{"formula": "orthorhombic lanthanum disulfide", "case": "hole trapped by its own lattice distortion", "xc": "DFT (r2SCAN)", "remark": "no self-trapped carrier was found", "polaron self-trapping energy [eV]": 0.00}
{"formula": "ZnC6H2O4N2·2H2O", "sg": "P-1", "case": "self-trapped electron", "xc": "r²SCAN+rVV10", "polaron self-trapping energy [eV]": 0.36, "E_c − E_t [eV]": 1.27, "structural distortion energy ΔE_dist [eV]": 0.91, "hopping activation energy E_a [eV]": 0.14}
{"formula": "BiTa7O19", "sg": "P-6c2", "case": "self-trapped hole", "xc": "DFT (r2SCAN)", "polaron self-trapping energy [eV]": 0.62, "level position above the VBM [eV]": 1.83, "structural distortion energy ΔE_dist [eV]": 1.21, "hopping activation energy E_a [eV]": 0.35}
{"formula": "Fr₃Lu(PO₄)₂", "sg": "P3̄m1, #164", "case": "self-localized electron", "xc": "DFT (r2SCAN)", "polaron self-trapping energy [eV]": 0.01, "E_c − E_t [eV]": 2.15, "structural distortion energy ΔE_dist [eV]": 2.14}
{"formula": "Ba₂CaF₆", "sg": "Immm, #71", "case": "hole trapped by its own lattice distortion", "xc": "DFT (r2SCAN)", "polaron self-trapping energy [eV]": 2.13, "level position above the VBM [eV]": 4.73, "structural distortion energy ΔE_dist [eV]": 2.60}
{"formula": "YAlTeO6", "sg": "P-31c", "case": "self-trapped electron", "xc": "DFT (r2SCAN)", "polaron self-trapping energy [eV]": 1.05, "E_c − E_t [eV]": 2.61, "structural distortion energy ΔE_dist [eV]": 1.56, "hopping activation energy E_a [eV]": 0.62}
{"formula": "Cu₂HgGeSeS₃", "sg": "Cm, #8", "case": "self-localized electron", "xc": "DFT (r2SCAN)", "remark": "no self-trapped carrier was found", "polaron self-trapping energy [eV]": 0.00}
{"formula": "3R-tungsten disulphide", "case": "hole trapped by its own lattice distortion", "xc": "r²SCAN+rVV10", "remark": "no self-trapped carrier was found", "polaron self-trapping energy [eV]": 0.00}
{"formula": "C₈H₁₃CdCl₂N₅O₄", "sg": "P1̄, #2", "case": "hole trapped by its own lattice distortion", "xc": "r²SCAN+rVV10", "polaron self-trapping energy [eV]": 0.51, "level position above the VBM [eV]": 1.13, "structural distortion energy ΔE_dist [eV]": 0.62}
{"formula": "Sr₃Ge₂B₆O₁₆", "sg": "P1̄, #2", "case": "hole trapped by its own lattice distortion", "xc": "DFT (r2SCAN)", "polaron self-trapping energy [eV]": 1.06, "level position above the VBM [eV]": 2.47, "structural distortion energy ΔE_dist [eV]": 1.41}
{"formula": "C₆H₆NNaO₃S", "sg": "P2₁/c, #14", "case": "hole trapped by its own lattice distortion", "xc": "r²SCAN+rVV10", "polaron self-trapping energy [eV]": 0.50, "level position above the VBM [eV]": 1.10, "structural distortion energy ΔE_dist [eV]": 0.60, "hopping activation energy E_a [eV]": 0.50}
{"formula": "Ba2PtZrO6", "sg": "Fm-3m", "case": "self-trapped hole", "xc": "DFT (r2SCAN)", "polaron self-trapping energy [eV]": 0.27, "level position above the VBM [eV]": 0.93, "structural distortion energy ΔE_dist [eV]": 0.66}
{"formula": "ScSbSe₃", "sg": "R3m, #160", "case": "hole trapped by its own lattice distortion", "xc": "r²SCAN+rVV10", "remark": "no self-trapped carrier was found", "polaron self-trapping energy [eV]": 0.00}
{"formula": "CeHf₃O₈", "sg": "P1, #1", "case": "hole trapped by its own lattice distortion", "xc": "DFT (r2SCAN)", "polaron self-trapping energy [eV]": 0.57, "level position above the VBM [eV]": 1.48, "structural distortion energy ΔE_dist [eV]": 0.91, "hopping activation energy E_a [eV]": 0.31}
{"formula": "magnesium cyanamide", "sg": "P6₃/mmc, #194", "case": "self-localized electron", "xc": "DFT (r2SCAN)", "polaron self-trapping energy [eV]": 0.70, "E_c − E_t [eV]": 3.03, "structural distortion energy ΔE_dist [eV]": 2.33}
{"formula": "NbSe₂Cl₂", "sg": "P1̄, #2", "case": "self-localized electron", "xc": "r²SCAN+rVV10", "polaron self-trapping energy [eV]": 0.27, "E_c − E_t [eV]": 0.83, "structural distortion energy ΔE_dist [eV]": 0.56, "hopping activation energy E_a [eV]": 0.27}
{"formula": "Cu₂HfSe₃", "sg": "C2/m, #12", "case": "self-localized electron", "xc": "DFT (r2SCAN)", "remark": "no self-trapped carrier was found", "polaron self-trapping energy [eV]": 0.00}
{"formula": "β-dipotassium carbonate", "case": "self-localized electron", "xc": "DFT (r2SCAN)", "polaron self-trapping energy [eV]": 1.06, "E_c − E_t [eV]": 3.61, "structural distortion energy ΔE_dist [eV]": 2.55, "hopping activation energy E_a [eV]": 0.95}
{"formula": "cesium bismuth bromide perovskite", "case": "self-localized electron", "xc": "r²SCAN+rVV10", "polaron self-trapping energy [eV]": 0.10, "E_c − E_t [eV]": 0.90, "structural distortion energy ΔE_dist [eV]": 0.80}
{"formula": "PtP₂O₆", "sg": "Pmna, #53", "case": "self-localized electron", "xc": "DFT (r2SCAN)", "polaron self-trapping energy [eV]": 1.07, "E_c − E_t [eV]": 2.24, "structural distortion energy ΔE_dist [eV]": 1.17, "hopping activation energy E_a [eV]": 0.48}
{"formula": "hafnium trisulfide", "sg": "P2₁/m, #11", "case": "self-localized electron", "xc": "r²SCAN+rVV10", "polaron self-trapping energy [eV]": 0.04, "E_c − E_t [eV]": 0.95, "structural distortion energy ΔE_dist [eV]": 0.91}
{"formula": "NaErO2", "sg": "C2/c", "case": "self-trapped electron", "xc": "DFT (r2SCAN)", "remark": "no self-trapped carrier was found", "polaron self-trapping energy [eV]": 0.00}
{"formula": "gallium vanadate", "sg": "C2/m, #12", "case": "hole trapped by its own lattice distortion", "xc": "DFT (r2SCAN)", "polaron self-trapping energy [eV]": 0.49, "level position above the VBM [eV]": 1.43, "structural distortion energy ΔE_dist [eV]": 0.94, "hopping activation energy E_a [eV]": 0.14}
{"formula": "tetragonal chalcocite (cuprous sulfide)", "case": "hole trapped by its own lattice distortion", "xc": "DFT (r2SCAN)", "remark": "no self-trapped carrier was found", "polaron self-trapping energy [eV]": 0.00}
{"formula": "Y₃ONS₂", "sg": "C2/m, #12", "case": "self-localized electron", "xc": "DFT (r2SCAN)", "remark": "no self-trapped carrier was found", "polaron self-trapping energy [eV]": 0.00}
{"formula": "Y₃ScO₆", "sg": "Cmc2₁, #36", "case": "self-localized electron", "xc": "DFT (r2SCAN)", "polaron self-trapping energy [eV]": 0.38, "E_c − E_t [eV]": 1.17, "structural distortion energy ΔE_dist [eV]": 0.79}
{"formula": "SrP3", "sg": "C2/m", "case": "self-trapped hole", "xc": "DFT (r2SCAN)", "remark": "no self-trapped carrier was found", "polaron self-trapping energy [eV]": 0.00}
{"formula": "LaZn₃As₃", "sg": "Pnma, #62", "case": "self-localized electron", "xc": "DFT (r2SCAN)", "remark": "no self-trapped carrier was found", "polaron self-trapping energy [eV]": 0.00}
{"formula": "ordered Mg₀.₄Cd₀.₆Te₀.₂S₀.₈", "sg": "I4̄m2, #119", "case": "hole trapped by its own lattice distortion", "xc": "r²SCAN+rVV10", "remark": "no self-trapped carrier was found", "polaron self-trapping energy [eV]": 0.00}
{"formula": "Ba2P2TeO9", "sg": "P-1", "case": "self-trapped hole", "xc": "DFT (r2SCAN)", "polaron self-trapping energy [eV]": 1.00, "level position above the VBM [eV]": 2.46, "structural distortion energy ΔE_dist [eV]": 1.46}
{"formula": "BaInGaF₆", "sg": "P3m1, #156", "case": "hole trapped by its own lattice distortion", "xc": "DFT (r2SCAN)", "polaron self-trapping energy [eV]": 1.40, "level position above the VBM [eV]": 3.03, "structural distortion energy ΔE_dist [eV]": 1.63, "hopping activation energy E_a [eV]": 0.51}
{"formula": "Ca₃Al₂P₄", "sg": "C2/c, #15", "case": "self-localized electron", "xc": "DFT (r2SCAN)", "remark": "no self-trapped carrier was found", "polaron self-trapping energy [eV]": 0.00}